First-principles data

Task: estimate the r2SCAN+rVV10 result for rhombohedral BaCaBiBr in No. 166.
Answer: field gradient Vzz (Ba) 0.81 ×10²¹ V/m², field gradient's asymmetry (Ba) 0.00, quadrupole coupling size (Ba) 4.60 MHz, highest NQR line (Ba) 2.30 MHz, field gradient Vzz (Ca) 0.61 ×10²¹ V/m² and field gradient's asymmetry (Ca) 0.00

Q: What does r2SCAN give for cubic YScIn<sub>2</sub> in No. 225?
A: The formation energy is -0.54 eV per atom.